Simulation summary

Task: estimate the DFT (r2SCAN) result for CoNi₃Pt₄Se₁₆ (space group P1) (remark: doubtful: it includes the strain energy of another functional's geometry).
Answer: energy of mixing from CoPtSe4 and NiPtSe4 in the P1 structure -7.748 meV/atom